formula & symmetry & functional & energy of mixing ΔE$_{mix}$ (reference states: Al$_{4}$PAsSb$_{2}$ and In$_{4}$PAsSb$_{2}$, both in space group Amm2) [meV atom⁻¹] \\
\hline
Al$_{2}$In$_{2}$PAsSb$_{2}$ & Amm2, No. 38 & WC & 7.247 \\